DFT results

hydrogen-covered silicon (110), loss peak (mostly the Si-H stretch of SiH bonded to Ge and two Si) in the infrared difference spectrum (after less before, reacting groups only, field normal to the surface, 20 cm-1 line width) of the step H* + H* → H2(g) (at two bonded surface atoms (Ge-H and Ge-H)), cell area 1.3 nm² / r²SCAN+rVV10 (remark: not checked against measurements; this method's intensities are noisy on Si and Ge, and weak ones by twofold or more; the product may have lower forms) / infrared intensity lost (per cell, as that of one line of the same height) 9.9 km/mol
the reaction H2* → 2 H* on Rh(111) precovered with 3.0 PF3 per nm², 1.01 nm² cell / rev-vdW-DF2 (remark: this method missed its lab check on clean surfaces' barriers) / reverse activation barrier from the separately adsorbed products 0.57 eV / energy of the transition state relative to the gas-phase reactant -0.45 eV / energy of the transition state less that on the clean surface, both relative to the gas 0.00 eV
wurtzite GaN in P63mc, interstitial Cu, charge +1 / DFT (r2SCAN) (remark: such values missed their lab check) / initial-state N 1s binding-energy shift from the perfect crystal (mean over 3 atoms 2.0 Å from the defect's centre) 0.79 eV / initial-state N 1s binding-energy shift from the perfect crystal (mean over 3 atoms 2.7 Å from the defect's centre) 0.49 eV / initial-state N 1s binding-energy shift from the perfect crystal (mean over 3 atoms 3.7 Å from the defect's centre) 0.43 eV
B1-phase Ga₀.₇₅Sc₀.₂₅N with Al occupying 50% of cation sites, 0 GPa, Al₂₄Sc₁₂Ga₁₂N₄₈ quasirandom supercell, single configuration / HSE06 on r²SCAN+rVV10 geometries (remark: the same calculation in r2SCAN+rVV10 missed its lab check) / energy relative to the wurtzite phase 301.2 meV per formula unit
gaseous Se2, name: diselenium / ωB97M-V without VV10//ωB97X-D3(BJ) (remark: not checked against measurements) / mean static electronic polarizability 8.44 Å³
H-terminated Ge(110) except at the reaction site, reaction GeH4(g) → GeH3* + H* (dissociative adsorption) at two bonded surface atoms (bare Ge and bare Ge), 1.36 nm² surface cell / r²SCAN+rVV10 / zero-point correction to the activation barrier (from the adsorbed state) -0.03 eV / zero-point correction to the transition-state energy (relative to the separated reactants) -0.01 eV / zero-point correction to the adsorption energy before reaction 0.02 eV / zero-point correction to the reaction energy (from the separated reactants to the product) 0.04 eV
layered hexagonal (held flat) Al0.83Sc0.17N with Ga on 8.33% of the cation sites, stress-free, one quasi-random Al36Sc8Ga4N48 cell / r²SCAN+rVV10 / mean Bader charge of Al 2.52 e / mean Bader charge of Ga 1.71 e / mean Bader charge of Sc 1.88 e / mean Bader charge of N -2.35 e
Co(Me-amd)2 adsorbed on Al/Co-terminated CoAl(110), Me-amd: N,N'-dimethylacetamidinate / detailed balance with unit sticking on rev-vdW-DF2 (remark: this method missed its lab check on binding energies) / log10 of the desorption rate constant in s⁻¹ (200 °C) -13.9 / log10 of the desorption rate constant in s⁻¹ (300 °C) -7.2 / log10 of the desorption rate constant in s⁻¹ (400 °C) -2.5
amorphous indium gallium zinc oxide with an atomic ratio of In:Ga:Zn = 1:1:2, H atom (neighbours Zn at 1.69 Å (which has 4 O), Zn at 1.71 Å (3 O); nearest O at 2.67 and 2.69 Å) at an O vacancy holding two H (charge 0; as two H on metals; the missing O was bonded to 1 In and 3 Zn; nearest metals Zn at 1.8 Å, In at 2.1 Å, Zn at 2.1 Å, Zn at 2.6 Å and Zn at 3.5 Å) / DFT (r2SCAN) (remark: such values missed their lab check, which had only other elements; a learned potential made the glass) / quadrupole coupling C_Q of ²H 0.069 MHz / field-gradient asymmetry η 0.10
amorphous In-Zn-O with In:Zn = 1:3, Zn atom (bonded to 4 O; 2.82 Å from the defect) at interstitial H (charge -1; as H on metal; nearest metals Zn at 1.7 Å, In at 1.9 Å, Zn at 2.6 Å, Zn at 2.8 Å and Zn at 3.2 Å) / DFT (r2SCAN) (remark: such values missed their lab check; a learned potential made the glass; usually not the lowest form at this charge) / quadrupole coupling C_Q of ⁶⁷Zn 25.1 MHz / field-gradient asymmetry η 0.45
gas-phase reaction Mo(CO)5 + SiH3OH → MoH(OSiH3)(CO)5, second reactant: a molecular model of a lone silanol, in its smallest model; surface modeled: silica / ωB97X-D3(BJ) / activation entropy at 298 K and 1 bar (from separated reactants, singlet path) -157.3 J/(mol K) / zero-point contribution to the activation enthalpy (from separated reactants, singlet path) -8.5 kJ/mol
the gas-phase dissociative ionization e⁻ + TeH(vinyl) → TeH⁺ + C2H3 + 2 e⁻ / B2GP-PLYP-D3(BJ)//ωB97X-D3(BJ) (remark: not checked against measurements) / thermochemical threshold energy at 0 K 11.56 eV
zincblende boron nitride, Zr dopant on a B site, 1×10²⁰ cm⁻³ of defects in the +1 charge state, neglecting phonon-carrier scattering / r²SCAN + T-matrix and Boltzmann transport (remark: this method missed its lab check on dopants that give free carriers; the defect's scattering is probably a little low) / mean phonon-defect scattering rate from the force-constant change alone (3 THz) 1.7 ns⁻¹ / mean phonon-defect scattering rate from the force-constant change alone (4 THz) 6.5 ns⁻¹ / mean phonon-defect scattering rate from the force-constant change alone (6 THz) 64 ns⁻¹ / mean phonon-defect scattering rate from the force-constant change alone (8 THz) 450 ns⁻¹ / mean phonon-defect scattering rate from the force-constant change alone (12 THz) 210 ns⁻¹ / mean phonon-defect scattering rate from the force-constant change alone (16 THz) 140 ns⁻¹
layered hexagonal (held flat) AlN with Zn on 8.33% of the cation sites and O on 8.33% of the anion sites, stress-free, one quasi-random Al44Zn4N44O4 cell / r²SCAN+rVV10 / effective coordination number of Al 4.6 / mean bond length of Al 1.938 Å / effective coordination number of Zn 4.7 / mean bond length of Zn 2.062 Å / effective coordination number of N 4.6 / mean bond length of N 1.944 Å
V adatom on D0_22 Al₃V(101) (Al-terminated), most stable termination, unreconstructed / DFT (PBEsol) (remark: not checked against measurements; its lowest form is V on Al's site plus Al adatom; uses lower magnetic states in which it wasn't relaxed; this ideal face wouldn't be stable in equilibrium) / effective formation energy (against the bulk, stoichiometric crystal at 300 °C) 0.29 eV
ruthenium monoaluminide (RuAl) in Pm3̄m, no. 221, stretched along [221], otherwise unconstrained / RPBE / true tensile stress (at 1% tensile strain) 2.74 GPa / true tensile stress (at 2.5% tensile strain) 6.48 GPa / true tensile stress (at 5% tensile strain) 11.8 GPa / true tensile stress (at 7.5% tensile strain) 15.9 GPa / true tensile stress (at 10% tensile strain) 18.9 GPa / true tensile stress (at 12.5% tensile strain) 21.1 GPa
amorphous InGaZnO4 (cooled at 270 K/ps), Zn atom (bonded to 4 O; 3.82 Å from the defect) at an O vacancy holding one H (charge -1; as H on metal; the missing O was bonded to 2 In and 1 Ga; nearest metals Ga at 1.6 Å, In at 2.1 Å, In at 2.7 Å, Ga at 3.5 Å and Ga at 3.6 Å) / DFT (r2SCAN) (remark: not checked against measurements; a learned potential made the glass; it may ionize in a larger cell; metals trap two of the electrons, and in HSE06 such forms are almost never as stable as charge +1; without the cell's charged background, about 0.2 eV higher per unit of positive charge; with the core hole its sign may differ) / initial-state Zn 1s binding-energy shift (relative to its element's mean in the defect-free film) -0.18 eV / initial-state Zn 1s binding-energy shift (relative to the same atom without the defect) 0.10 eV
ZrAl in Cmcm, Zr on Al's site paired with one Al vacancy / RPBE (remark: not checked against measurements) / binding energy (positive if they attract) (Al vacancy and Zr on Al's site) 0.34 eV
monoclinic hafnium(IV) oxide in P2₁/c, no. 14, Al dopant on a Hf site complexed with a missing O atom, q = +2, S = 1/2, 3-fold coordinated O site with a mean Hf–O distance of 2.08 Å, approximate C1 symmetry / PBEsol on HSE06 geometries / net spin on all the Al atoms -0.01 electrons / net spin on all the Hf atoms -0.01 electrons / net spin on all the O atoms 1.02 electrons
surface reaction Ni(CH₂CHCH₂)* → Ni(CH₂CCH₂)* + H* on the Ni-terminated δ-Ni₂Si(100) surface (axes b < a < c) / harmonic transition-state theory on r²SCAN+rVV10//rev-vdW-DF2 (remark: the same calculation in rev-vdW-DF2 missed its lab check on barriers; the barrier may be too low, as DFT didn't follow the whole path) / log10 of the forward rate constant in s⁻¹ (200 °C) 3.0 / log10 of the forward rate constant in s⁻¹ (300 °C) 4.8 / log10 of the forward rate constant in s⁻¹ (400 °C) 6.1 / log10 of the backward rate constant in s⁻¹ (300 °C, per site at unit coverages) 9.2
polar orthorhombic ZrO₂ whose cation sites are 6.25% Al and 6.25% Gd, with 3.12% of the O sites vacant to compensate, stress-free, single Zr₂₈Al₂Gd₂O₆₂ special quasirandom structure, collective polarization reversal through the nonpolar tetragonal intermediate / r²SCAN+rVV10 (remark: not checked against measurements; a more distorted form of the stress-free polar phase is lower; the tetragonal structure is distorted; the reversed state isn't stable) / barrier to reach the tetragonal phase 14.7 meV per formula unit
a-Si₂N₂O, reaction Si-N + HF → Si-F + H-N of one molecule with one Si-N bond, for one typical Si–N bond of length 1.75 Å, Si bound to 1 O and 3 N, departing N bound to 3 Si, Si–N–Si angles of 87° and 134° to this bond / PBE0-D3(BJ) on r²SCAN+rVV10 geometries (remark: not checked against measurements; a learned potential made the glass) / energy of the molecule beside the bond before it reacts (relative to the free gas and the empty glass) -0.47 eV
polar orthorhombic (Pca21) HfO₂ with Sm on 6.25% of the cation sites and compensating vacancies on 1.56% of the O sites, 0 GPa, Hf₃₀Sm₂O₆₃ quasirandom supercell, single configuration / r²SCAN+rVV10 / density 10.286 g/cm³ / effective polar phonon frequency 301 cm-1
Ti-doped monoclinic Hf₀.₅Zr₀.₅O₂ (P21/c) with 12.5% of cation sites substituted, polar-phase (001) in-plane lattice, ε∥ = +2%, this phase in its lowest-energy epitaxial orientation, single quasirandom Hf₁₄Zr₁₄Ti₄O₆₄ supercell / DFT (PBEsol) (remark: not checked against measurements) / shortest edge of the pseudocubic cell 5.091 Å / middle edge of the pseudocubic cell 5.092 Å / longest edge of the pseudocubic cell 5.330 Å